{"compound": "InAgGeSe4", "space_group": "I-4, no. 82", "system": "+1.5% uniaxial strain along [001]", "method": "r²SCAN", "energy relative to the unstrained cell [meV/atom]": 0.510, "uniaxial stress, positive in tension [GPa]": 0.416}
{"compound": "ullmannite-type BiIrTe", "method": "r²SCAN", "formation energy [eV per atom]": -0.30}
{"compound": "CuNiN", "space_group": "P4/nmm, no. 129", "system": "at 12 GPa", "method": "PBEsol", "density of states within about 0.2 eV of the Fermi level [states/eV per atom]": 0.447}
{"compound": "Al4NAs3", "space_group": "Amm2, no. 38", "system": "+0.5% biaxial strain in the (001) plane", "method": "GFN1-xTB (tight binding)", "remark": "doubtful: it relaxed to a cell whose proportions differ from the given one's by over 8%", "energy relative to the unstrained cell [meV/atom]": 0.236, "mean in-plane stress, positive in tension [GPa]": 0.412}
{"compound": "Zn3HgSe4", "space_group": "R3m, no. 160", "method": "PBEsol", "lowest optical phonon at the zone centre (negative if imaginary) [cm⁻¹]": 24.10, "lattice thermal conductivity across the c axis at 300 K [W/(m K)]": 2.860}
{"compound": "GaZnIr2", "space_group": "P4/mmm, no. 123", "method": "PBEsol", "resistivity at 300 K [μΩ cm]": 3.1}
{"compound": "Bi2CaO4", "space_group": "C2/m, no. 12", "method": "optB86b-vdW", "calculated smallest direct gap [eV]": 2.076}
{"compound": "In2AlGa2N5", "space_group": "R3m, no. 160", "method": "PBEsol", "formation energy [eV per atom]": -0.43}